DFT results

r2SCAN+rVV10 gives C3H5NO2SZn (space group P212121) a bulk over shear modulus of 1.50, a longitudinal sound speed of 4.26 km/s, a transverse sound speed of 2.53 km/s, a mean sound speed of 2.80 km/s, a Debye temperature of 397 K and a minimum lattice thermal conductivity of 1.2 W/(m K).
r2SCAN gives Ba6IrPdAg2 (space group R3) a calculated band gap of 0.00 eV.
r2SCAN+U predicts that PtMn2Ba4O10 (space group Cmce) has a distance to the next valence band of its spin of 0.00 eV.
r2SCAN gives WLaN3 (space group R3c) a mean Bader charge (La) of 2.01 e, a mean Bader charge (W) of 2.58 e and a mean Bader charge (N) of -1.53 e.
r2SCAN predicts that TaNb2Ge2 (space group P4/mbm) (remark: metallic, and in good metals electrons carry most of the heat) has a bulk over shear modulus of 2.03, a longitudinal sound speed of 5.59 km/s, a transverse sound speed of 3.05 km/s, a mean sound speed of 3.40 km/s, a Debye temperature of 396 K and a minimum lattice thermal conductivity of 1.0 W/(m K).
r2SCAN+rVV10 gives Ag5AsSe4Cl2 (space group Amm2) a field gradient Vzz (As) of 1.11 ×10²¹ V/m², a field gradient's asymmetry (As) of 0.84, a quadrupole coupling size (As) of 8.32 MHz, a highest NQR line (As) of 4.63 MHz, a field gradient Vzz (Cl) of -5.78 ×10²¹ V/m² and a field gradient's asymmetry (Cl) of 0.13.
r2SCAN predicts that Sc2FeGeC (space group P4/mmm) has a volume of 15.5 Å³/atom.
r2SCAN predicts that AuPd2Mg6 (space group P42/mnm) has an elastic constant (C11) of 119 GPa, an elastic constant (C12) of 37.3 GPa, an elastic constant (C13) of 51.2 GPa, an elastic constant (C33) of 103 GPa, an elastic constant (C44) of 40.7 GPa and an elastic constant (C66) of 15.2 GPa.